compound & space group & functional & B$_0$ [GPa] \\
\hline
Tl2ZnGeTe4 & I-42m & r2SCAN+rVV10 & 29 \\
RbNi9CuZn8Te2 & I-4m2 & DFT-r2SCAN & 75 \\
AlScCa & #139 & DFT-r2SCAN & 39 \\
ReB$_6$O$_{12}$ & #2 & DFT-r2SCAN & 50 \\